the gas-phase reaction W2Br10 → 2 WBr5 | r2SCAN+rVV10//PBE0-D3(BJ) (remark: not checked against measurements; spin-orbit coupling is treated only roughly; a ground state's spin is unsure) | dissociation enthalpy at 298 K 59.7 kJ/mol